DFT results

## Au1 Cu1 Fr1 K1 Te2 [P3m1, No. 156]
PET-MAD-S 1.6 (machine-learned potential) results
E_f: -0.7 eV atom⁻¹